Simulation summary

Hf4BN3 [Pm-3m] by PBEsol -> electron-phonon resistivity at 300 K 17.8 micro-ohm cm
VZrTa4N6 [P-6] by r²SCAN -> electron-phonon resistivity at 300 K 24.9 micro-ohm cm
Ag2Y3Sc [P4/mmm] by r²SCAN -> electron-phonon resistivity at 300 K 54.8 micro-ohm cm
AgZr4 [I4/mmm] by PBEsol -> electron-phonon resistivity at 300 K 54.4 micro-ohm cm
Al3CuLa3Ge2 [P-62m] by r²SCAN -> electron-phonon resistivity at 300 K 118.8 micro-ohm cm
ZnYCdCa [P4mm] by PBEsol -> electron-phonon resistivity at 300 K 32.9 micro-ohm cm
Ga3Rh2Y [P6/mmm] by PBEsol -> electron-phonon resistivity at 300 K 34.7 micro-ohm cm
V2WC3 [Cm] by PBEsol -> electron-phonon resistivity at 300 K 49.3 micro-ohm cm
GaTi2N [R3m] by r²SCAN -> electron-phonon resistivity at 300 K 23.4 micro-ohm cm
Ni2HfP2 [P-3m1] by r²SCAN -> electron-phonon resistivity at 300 K 21.9 micro-ohm cm
Lu3GeS2 [P-3m1], cell parameters taken from Sc3GeS2 by r²SCAN -> electron-phonon resistivity at 300 K 26.7 micro-ohm cm
AlGa2Ni3 [P-3m1] by r²SCAN -> electron-phonon resistivity at 300 K 8.6 micro-ohm cm
SrPt3Ag2 [P6/mmm] by PBEsol -> electron-phonon resistivity at 300 K 15.4 micro-ohm cm
Ti2BP [P6_3/mmc] by PBEsol -> electron-phonon resistivity at 300 K 16.1 micro-ohm cm
alpha-tantalum hemicarbide by r²SCAN -> electron-phonon resistivity at 300 K 13.9 micro-ohm cm; vs expt.: resistivity 49 μΩ cm (293 K)
CaTiCu2Ge [I-4m2] by r²SCAN -> electron-phonon resistivity at 300 K 74.2 micro-ohm cm
Pt5Ba [P6/mmm] by PBEsol -> electron-phonon resistivity at 300 K 17.8 micro-ohm cm
VB3 [C2/m] by PBEsol -> electron-phonon resistivity at 300 K 13.6 micro-ohm cm
LiZr2S4 [P2/m] by PBEsol -> electron-phonon resistivity at 300 K 62.2 micro-ohm cm
Pd2PtMg [P4/mmm] by r²SCAN -> electron-phonon resistivity at 300 K 11.5 micro-ohm cm
ZrTiSn [P4/nmm] by PBEsol -> electron-phonon resistivity at 300 K 40.4 micro-ohm cm
V2Nb2CN3 [P3m1] by PBEsol -> electron-phonon resistivity at 300 K 48.8 micro-ohm cm
V4SiC2S [P-6m2], cell parameters taken from Ti4SiC2S by r²SCAN -> electron-phonon resistivity at 300 K 74.9 micro-ohm cm
ZrSc [Pmma], 1 + 1 superlattice by PBEsol -> electron-phonon resistivity at 300 K 73.3 micro-ohm cm